Formula, Space group, Case, expt., Functional, Remark, Defect formation enthalpy ΔHf [eV]
hexagonal ordered Ba0.75Sr0.25, P63/mmc, "H_{i}^0 center, 24-site supercell, μ_Sr at the Sr-rich limit", -, DFT (PBE), doubtful: it includes the strain energy of another functional's geometry, -1.05
hexagonal SrCuP, P63/mmc, "Cu_{P}^0 center, 24-atom supercell, referenced to the pure elements", -, DFT (r2SCAN), -, 3.51
Hf3P2, Pnma, "neutral Hf vacancy (site 1 of 3), 40-atom cell, Hf-rich", -, DFT (r2SCAN), doubtful: it includes the strain energy of another functional's geometry, 2.71
cubic CaCl2 (calcium dichloride), Fm-3m, "O_{i}^0 center, 24-site supercell, μ_Cl at the Cl-rich limit", -, BLYP, doubtful: it includes the strain energy of another functional's geometry, 1.00
rock-salt AgBr, Fm-3m, "neutral Cu interstitial, 32-atom cell, Ag-rich", -, DFT (PBEsol), -, 1.54
hexagonal ZrTaN2, P-6m2, "Va_{Ta}^0 center, 36-atom supercell, referenced to the pure elements", -, SevenNet-l3i5 (machine-learned potential), -, 3.17
cuprite (red copper oxide), -, "H_{i}^0 center, 24-site supercell, μ_O at the O-rich limit", -, MACE-MPA-0 (machine-learned potential), -, 0.54
Sc2Pt3Si2, Pbam, "neutral Pt vacancy (4-fold site), 28-atom cell, from the pure elements", -, DFT (PBE), -, 2.78
rhombohedral elemental antimony, R-3m, "Va_{Sb}^0 center, 32-atom supercell, referenced to the pure elements", "Sb (rhombohedral, R-3m): vacancy formation energy = 1.4 eV", SevenNet-0 (machine-learned potential), -, 0.93
Ca2Mg4AsN3, Cm, "neutral Li interstitial, 50-atom cell, from the pure elements", -, optB88-vdW, doubtful: it includes the strain energy of another functional's geometry, 0.75
Fe, Fm-3m, "neutral Fe interstitial, 27-atom cell, from the pure elements", -, MACE-MPA-0 (machine-learned potential), -, 4.13
rhombohedral ordered In0.5Al1.5O3, R3, "Va_{Al}^0 center (site 1 of 3), 40-atom supercell, referenced to the pure elements", -, WC, doubtful: it includes the strain energy of another functional's geometry, 12.04
monoclinic Si6C5Ge, Cm, "Si_{C}^0 center (site 5 of 5), 24-atom supercell, referenced to the pure elements", -, vdW-DF-cx, doubtful: it includes the strain energy of another functional's geometry, 3.05
monoclinic ordered Si0.75Ge0.25O2, C2, "Va_{Si}^0 center (site 1 of 2), 24-atom supercell, referenced to the pure elements", -, DFT (PBEsol), -, 15.08
trigonal Pt6Ge2Si, P31m, "Va_{Ge}^0 center, 27-atom supercell, referenced to the pure elements", -, SevenNet-l3i5 (machine-learned potential), -, 1.64
NbP, I41md, "neutral Nb interstitial, 36-atom cell, P-rich", -, PET-OMat-S (machine-learned potential), -, 6.66
tetragonal ordered Ge0.5Si0.5O2, P-421m, "O_{i}^0 center, 24-atom supercell, referenced to the pure elements", -, DFT (PBEsol), -, 4.12
wurtzite gallium monoarsenide, -, "Va_{As}^0 center, 36-site supercell, μ_As at the As-rich limit", -, DFT (PBEsol), -, 3.06
orthorhombic ordered Mg0.25Cd0.5Zn0.125Hg0.125Te, Imm2, "Va_{Cd}^0 center, 32-atom supercell, referenced to the pure elements", -, DFT (PBE), doubtful, 2.51
orthorhombic BC2As, Pmm2, "Va_{B}^0 center, 32-atom supercell at +1% equibiaxial strain parallel to (100), pure elements as reservoirs", -, PET-MAD-S 1.6 (machine-learned potential), -, 0.42
PbCdTe2, R-3m, "neutral Pb-on-Cd antisite, 28-atom cell, from the pure elements", -, DFT (PBEsol), -, -0.16
rhombohedral ordered Hf0.5Ti0.5C, R-3m, "Va_{Hf}^0 center, 28-atom supercell, referenced to the pure elements", -, SevenNet-l3i5 (machine-learned potential), -, 7.47
rhombohedral ordered MnTe0.5Se0.5, R-3m, "Va_{Se}^0 center, 28-atom supercell, referenced to the pure elements", -, DFT (PBEsol), doubtful, 2.76
Mn6TeSe5, R32, "neutral Se vacancy (site 2 of 2), 24-atom cell, from the pure elements", -, DFT (PBE), -, 3.09